| Crystal | Symmetry | System | Functional | Bulk modulus K [GPa] | experimental value |
|---|---|---|---|---|---|
| Cd4Te3Se | P-43m | - | DFT-PBEsol | 44 | - |
| cubic antiperovskite Ca3NBi | - | - | DFT-PBEsol | 59 | - |
| In3PSb2 | Imm2 | - | PET-OMAD-S (machine-learned potential) | 47 | - |
| MgZnTe2 | R3m | - | DFT-PBEsol | 42 | - |
| B20 PtAl | P213 | at 5 GPa | PET-OMAD-S (machine-learned potential) | 208 | - |
| rocksalt cesium fluoride | - | - | DFT-PBE | 25 | bulk modulus 23.5 GPa (rock-salt) |
| Mg6BiAs3 | Cm | - | PET-OMAD-S (machine-learned potential) | 45 | - |
| Al3BAs4 | P-43m | - | PET-OMAD-S (machine-learned potential) | 78 | - |
| fluorite CdF2 | Fm-3m | at 10 GPa | PET-OMAD-S (machine-learned potential) | 157 | CdF2 (Fm-3m) at ambient pressure: bulk modulus 105.4 GPa (adiabatic) |
| silver bismuth sulfide | R-3m | - | PET-OMAD-S (machine-learned potential) | 67 | - |
| SnSi3 | Fmm2 | (001) plane strained biaxially by -0.5% | DFT-PBEsol | 71 | - |
| Ta2RuCu | I4/mmm | - | DFT-r2SCAN | 229 | - |
| GaBP2 | R3m | +1.5% uniaxial strain along [11-20] | DFT-PBEsol | 108 | - |
| RuIrAlCu | P3m1 | - | DFT-PBEsol | 225 | - |
| TaVWC2 | R3m | - | PET-OMat-S (machine-learned potential) | 269 | - |
| rocksalt cesium chloride | - | - | DFT-r2SCAN | 15 | CsCl (CsCl type, Pm-3m): bulk modulus 18.2 GPa |
| lutetium niobate | I41/amd | - | DFT-PBEsol | 143 | - |
| TiTaW2 | P4mm | - | DFT-PBEsol | 220 | - |
| Sc3AgN | Pm-3m | - | PET-MAD-S 1.6 (machine-learned potential) | 119 | - |
| L12 Pt3In | Pm-3m | - | PET-OMAD-S (machine-learned potential) | 203 | - |
| antifluorite potassium selenide | - | - | DFT-r2SCAN | 18 | - |
| HfSiC2 | P-4m2 | - | DFT-PBEsol | 176 | - |
| antifluorite rubidium oxide | - | - | DFT-PBE | 23 | - |
| B20 osmium monosilicide | - | - | DFT-PBEsol | 234 | - |